Compound  Symmetry  Method  Average Bader volume per Y atom [Å³]  Average Bader volume per Ru atom [Å³]  Average Bader volume per In atom [Å³]
InRuY2  #123  r2SCAN  16.2  28.1  32.3